Calculated properties

With GGA-PBEsol, we obtain for the (100) surface of Na2MgSnSe4 (I-4) (6.9 Å film) an E_vac − E_VBM of 5.75 eV.
Calculations on tetragonal Ga3 Ir2 Pd1 (No. 123) with GGA-PBEsol yield a bulk modulus B of 208 GPa.
Calculations on the neutral O vacancy (V_{O}) in trigonal Hg1 Ir2 O6 (No. 162) (relative to the pure elements, supercell of 27 atoms) with r²SCAN yield an E_form of 2.12 eV.
With r²SCAN, we obtain for BaRh2Zn2 (I4/mmm) a lattice constant a of 4.537 angstrom, a c of 9.903 angstrom, a theoretical density of 7.722 g/cm³, a mean NN distance of 2.662 angstrom and a shortest interatomic distance of 2.488 angstrom.
Calculations on monoclinic Cd3 Mg4 Se8 Te2 Zn3 (No. 8) with GGA-PBEsol yield a theoretical density of 4.696 g/cm³, a mean NN distance of 2.541 angstrom, a lattice constant a of 34.75 angstrom, a b-axis lattice constant of 4.218 angstrom, a c of 7.337 angstrom and an interaxial angle β in the conventional cell of 93.70 degrees.
Calculations on a (10-10)-oriented slab of Co1 Pt1 (roughly 9 Å in thickness, outermost Pt sites occupied by Ni) with HSE03 yield a calculated band-gap energy of 0.00 eV.
Calculations on the neutral Zn vacancy (V_{Zn}) (site 2 of 5) in monoclinic Cd2 Mg1 O8 Zn5 (No. 6) (supercell of 32 atoms) with GGA-PBEsol (remark: doubtful: the moment doesn't fit the electron count, so bands are partly filled on this k-mesh) yield a M_tot per cell of 1.709 Bohr magnetons and a maximum spin magnetic moment on a single atom of 0.285 Bohr magnetons.
With GGA-PBEsol, we obtain for a neutral Cr-on-Ti antisite in TiCr2Mn (F-43m) (32-atom cell) an electronic density of states near the Fermi level (within about 0.4 eV) of 0.681 states/eV per atom.
Calculations on a two-dimensional structure of Ge1 S3 Sn2 with GGA-PBEsol yield a conduction band minimum below the vacuum level of 3.22 eV.
With GGA-PBEsol, we obtain for the (11-20) surface of PdWP2 (P63/mmc) (8.5 Å film) an electronic density of states near the Fermi level (within about 0.2 eV) of 0.463 states/eV per atom.
With HISS, we obtain for orthorhombic Mg1 Zr3 (No. 59) an electronic density of states near the Fermi level (within about 0.4 eV) of 0.735 states/eV per atom.
With r²SCAN, we obtain for orthorhombic Ag1 Ir4 Rh2 (No. 38) an electronic density of states near the Fermi level (within about 0.4 eV) of 1.114 states/eV per atom and an alloy formation enthalpy from the I4/mmm parent compounds Ir4Rh3 and Ir4Ag3 of 117.6 meV atom⁻¹.
Calculations on Ni substituting for Ag in LaAgCdP2 (P3m1) (1 in 9) with DD-r2SCANH yield a M_tot per cell of 1 Bohr magnetons and a maximum spin magnetic moment on a single atom of 0.709 Bohr magnetons.
With MACE-MPA-0 (machine-learned potential), we obtain for a Mn substitutional on Ru (Mn_{Ru}) in NaCl-type ruthenium monohydride (1 in every 16 substituted) a substitutional energy of -0.56 eV.
With r²SCAN, we obtain for the (100) tetragonal F2 Ra2 Te1 surface (No. 139) (4.4 Å thin film) a surface energy per unit area of 0.45 J m-2.
With r²SCAN, we obtain for the (001) perovskite BiRhO3 surface (8.0 Å thin film) a mean NN distance of 2.047 angstrom, a separation of the film's two opposite outermost atomic planes of 6.820 angstrom and a shortest interatomic distance of 1.936 angstrom.
Calculations on orthorhombic Al3 As5 B1 Ga1 (No. 44) with GGA-PBEsol yield a volume of 20.9 Å³/atom.
With r2SCAN+D3(BJ), we obtain for monoclinic Ga5 In1 S3 Se2 Te1 (No. 8) a theoretical density of 4.685 g/cm³, a mean NN distance of 2.407 angstrom, a lattice constant a of 16.42 angstrom, a b-axis lattice constant of 3.769 angstrom, a c of 12.12 angstrom and an interaxial angle β in the conventional cell of 127.0 degrees.
With GGA-PBEsol, we obtain for the (100) tetragonal Ir1 O4 Rb4 surface (No. 87) (12.2 Å thin film) (remark: not the ground state) a maximum spin magnetic moment on a single atom of 1.247 Bohr magnetons.
Calculations on the (010) monoclinic Br2 F3 Tl5 surface (No. 12) (4.3 Å thin film) with GGA-PBEsol yield a surface energy per unit area of 0.10 J m-2.
Calculations on a Si substitutional on Ga (Si_{Ga}) (site 2 of 2) in monoclinic Ga2 In3 N8 Sc3 (No. 10) (1 in every 4 substituted) with r²SCAN (remark: doubtful) yield a substitutional energy of 0.50 eV.
Calculations on the (10-11) surface of Pd3Sn4 (R-3m) (11.0 Å film) with r²SCAN yield a work function of 4.46 eV.
With HSE, we obtain for the (110) tetragonal ordered Hf0.4Zr0.6N surface (No. 139) (9.1 Å thin film) an electronic density of states near the Fermi level (within about 0.2 eV) of 0.310 states/eV per atom.
With r²SCAN, we obtain for a Zr substitutional on Ti (Zr_{Ti}) in cubic N4 Nb1 Ti3 (No. 221) (1 in every 12 substituted) an electronic density of states near the Fermi level (within about 0.4 eV) of 0.427 states/eV per atom.